Computed values

With DFT (LDA), we obtain for a sheet of HfNbS4 (P2/m) (1 layer) a work function of 5.62 eV. With PBE+D3(BJ), we obtain for an atomically thin sheet of PtSeTe (P3m1) (3-layer-thick film) (remark: doubtful) a work function of 4.14 eV. With rev-vdW-DF2, we obtain for a B11 ZrAg(001) slab (film thickness 19.6 Å) a work function of 4.20 eV. Calculations on a sheet of VS2 (P-3m1) (2 layers) with DFT (LDA) yield a work function of 5.78 eV.